Computed values

Formula & Symmetry & Case & Theory & Remark & Result \\
\hline
adlayer of Cp on Al/Cu-terminated η2-CuAl(001) (axes b < c < a) & - & surface cell area 1.23 nm² & RPBE//rev-vdW-DF2 & not checked against measurements & mean formation energy per adsorbate at 5.7 per nm², against CH$_4$(g) and H$_2$(g) 7.69 eV \\
hexagonal Co & P6$_3$/mmc & stretched along [2$\bar{1}$$\bar{1}$3], otherwise unconstrained & PBEsol & - & volume strain ε$_V$ in tension at ε = 1% 0.4 %; volume strain ε$_V$ in tension at ε = 2.5% 1.1 %; volume strain ε$_V$ in tension at ε = 5% 2.3 %; volume strain ε$_V$ in tension at ε = 7.5% 3.3 % \\
amorphous In$_2$O$_3$ & - & O atom (neighbours In at 2.17 Å (which has 5 O), In at 2.18 Å (6 O), In at 2.25 Å (6 O), In at 2.31 Å (7 O)), quenched structure 6, no defects, broadening of 1 eV, energy axis shifted so the ZnO peak matches experiment & r2SCAN with a full core hole & such values missed their lab check; a learned potential made the glass & onset energy of the oxygen K-edge NEXAFS spectrum at the 0.25 Mb level 531.50 eV; O K-edge XAS centroid (528–548 eV) 538.23 eV; O K-edge XANES peak energy (peak 1 of 4) 533.4 eV; absorption peak position E$_{peak}$ at the O K edge (peak 2 of 4) 535.8 eV; position of the 3rd of 4 oxygen K-edge X-ray absorption peaks 539.2 eV; location of the 4th of 4 maxima in the O K-edge absorption cross-section 547.3 eV \\
α-cristobalite SiO$_2$(101) at a surface fluorine coverage of 4.9 nm⁻² & - & C atom (in C9H17N2Zr; bonded to H, 2 C and Zr; one of 5 alike) of reacted ZrCp(NMe2)3 (split into C9H17FN2Zr (with F from the slab, with no bond to the surface) and C2H6N (on Si)), surface coverage 0.61 nm⁻² & HSE06 ΔSCF on r2SCAN+rVV10 geometries & not checked against measurements; other products may be lower & C 1s binding energy shift with respect to C bonded to H, 2 C and Zr in the free CpZr(NMe2)3 molecule 0.44 eV \\
amorphous In-Ga-Zn-O (In:Ga:Zn = 2:1:1) & - & Ga atom (neighbours O at 1.83, 1.83 and 1.91 Å; nearest metal In at 2.97 Å; 1.81 Å from the defect) with the most spin in its sphere at an O vacancy with one H 3.2 Å away (charge 0; as H on metal; the missing O was bonded to 2 Ga and 1 Zn; the metals nearest to the vacant site are Ga at 1.8 Å, In at 1.9 Å, Zn at 1.9 Å, Ga at 3.2 Å and Ga at 3.3 Å) & HSE06 on r2SCAN geometries & a learned potential made the glass; this form is never the stable one in HSE06 & s-orbital spin population in the atom's PAW sphere 0.088 electrons; p contribution to the atom's net spin in its projector augmented-wave (PAW) sphere 0.103 electrons; n$_d$↑ − n$_d$↓ in the atom's PAW sphere 0.009 electrons \\
monoclinic HfO$_2$($\bar{1}$11) with hydroxyl coverages of 2.3 OH/nm² (terminal) and 2.3 OH/nm² (bridging) & - & reaction O-SiH2(NHtBu)* + H2O → O-SiH2(OH)* + tBuNH2 (co-reactant's ligand exchange; following O-H* + SiH2(NHtBu)2 → O-SiH2(NHtBu)* + tBuNH2; the grafted Si is bonded to two O of the surface), 1.31 nm² surface cell & transition-state theory on RPBE//r2SCAN+rVV10 & r2SCAN+rVV10 missed its lab check on barriers; a higher saddle may lie on the way; the barrier may be largely the molecule's release from another site & log10(rate/s⁻¹) per free site from the gas at 1 Torr, 300 °C -9.6; log10(rate/s⁻¹) per free site from the gas at 1 Torr, 400 °C -7.9; log10(k/s⁻¹) from the adsorbed state at 100 °C -12.7; log10(k/s⁻¹) from the adsorbed state at 200 °C -7.2; log10(k/s⁻¹) from the adsorbed state at 300 °C -3.7; log10(k/s⁻¹) from the adsorbed state at 400 °C -1.2 \\
reaction Rh(hfac)(CO)2* → Rh(hfac)(CO)* + CO* on Rh(111) precovered with 5.7 NH per nm² & - & 1.57 nm² cell, hfac: hexafluoroacetylacetonate & harmonic transition-state theory on rev-vdW-DF2 & this method missed its lab check on clean surfaces' barriers; may be too fast, as any rise to the separated fragments isn't counted & base-10 logarithm of the forward reaction rate constant in s⁻¹ at 200 °C 9.8; base-10 logarithm of the forward reaction rate constant in s⁻¹ at 300 °C 10.4; base-10 logarithm of the forward reaction rate constant in s⁻¹ at 400 °C 10.8; log10 γ (reaction probability per gas-phase collision with the surface, no blocking by the layer, 300 °C) 0.0 \\
SiH$_3$Cl(ads) → SiH$_3$(ads) + Cl(ads) over Si-precovered (14.4 per nm²) Ru/Si-terminated RuSi(110) of the CsCl type & - & surface cell area 0.97 nm² & r2SCAN+rVV10//rev-vdW-DF2 & the same calculation in rev-vdW-DF2 missed its lab check on clean surfaces' barriers; it binds differently on the clean surface & transition-state destabilization relative to the clean surface, both energies referenced to the gas (positive = less stable) 1.66 eV \\